First-principles data

Calculations on chalcopyrite zinc silicon diphosphide in I-42d, #122 with DD-r2SCANH with spin-orbit coupling yield a calculated band-gap energy of 2.04 eV. In experiments on it, the band gap is 2.07 eV (chalcopyrite, 298 K, pseudodirect, possibly indirect).